| formula | space group | case | theory | remark | computed energy of the lowest unoccupied state relative to the highest occupied state [eV] |
|---|---|---|---|---|---|
| monoclinic ordered W0.5Mo0.5S1.75Te0.25 | Cm | neutral interstitial Mo, 24-atom simulation cell | optB86b-vdW | doubtful: the cells may differ in a second way, such as a distortion that only some of them made, so their differences needn't come from the stated change | 0.000 |
| monoclinic ordered Sn0.6Ge0.4 | Cm | neutral Ge vacancy (site 2 of 4), 30-atom simulation cell | DFT-PBEsol | - | 0.000 |